Computed values

- lead iron niobium oxide (Pb₂FeNbO₆) (P4/mmm, no. 123), -0.8% isotropic strain within the (001) plane: MACE-MPA-0 (machine-learned potential) strain energy 1.598 meV/atom, average in-plane normal stress (+ tensile, − compressive) -2.431 GPa
- potassium tantalum niobium oxide (K₃TaNb₂O₉) (Cm, no. 8), +1% isotropic strain within the (100) plane: DFT (PBEsol) strain energy 1.877 meV/atom, average in-plane normal stress (+ tensile, − compressive) 2.551 GPa